Computed values

Sc4TeSe [P2_1/m, no. 11] by r2SCAN -> electronic density of states at the Fermi level N(EF) 0.65 per eV per atom